r2SCAN meta-GGA predicts that Y$_{2}$Pd$_{3}$Ge$_{4}$ (yttrium palladium germanide) (Cmce, orthorhombic) has an average volume of yttrium atoms by Bader partitioning of 15.5 Å^3, an average volume of palladium atoms by Bader partitioning of 18.9 Å^3 and an average volume of germanium atoms by Bader partitioning of 18.6 Å^3.